First-principles data

formula; symmetry; system; functional; remark; surface energy [J/m2]
FeCo5; Cmmm; (010) surface, 5.3 Å film; MEAM (force field); -; 2.39
Tl2ZrF6; P-3m1; (10-10) surface, 5.3 Å film; AM05; -; 0.12
MoNi2Si3; R3m; (11-20) surface, 5.6 Å film; PBEsol; -; 2.07
Sr3Bi2; R-3c; (10-11) surface, 10.4 Å film; MACE-MPA-0 (machine-learned potential); -; 0.41
YAP (YAlO3); -; (001) surface, 5.2 Å film; BEEF-vdW; doubtful: it includes the strain energy of another functional's geometry; 1.46
KClF2; R-3m; (11-20) surface, 10.8 Å film; r2SCAN+D3(BJ)-ATM; -; 0.23
Fe3Si; P6_3/mmc; (0001) surface, 8.1 Å film; PBEsol; -; 2.22
ordered Mg0.4Cd0.2Zn0.4Te; I-4m2; (100) surface, 4.4 Å film; PBEsol; -; 0.28